Simulation summary

Formula & Symmetry & Case & Method & Calculated band-gap energy [eV] & experiment \\
\hline
NiTi & P21/m & (100) surface, 8.4 Å film & HSE & 0.00 & bulk NiTi (martensite, P21/m): band gap 0 eV (metallic, no gap) \\
Nb2Co3Cu & Ama2 & (010) surface, 12.3 Å film & HSE & 0.00 & - \\
tetragonal Ag$_{5}$ScY$_{4}$ & P4/mmm & (110) facet, film 7.4 angstroms in thickness & HSE & 0.00 & - \\
hexagonal ClH$_{2}$Y & P6/mmm & - & HSE & 1.18 & - \\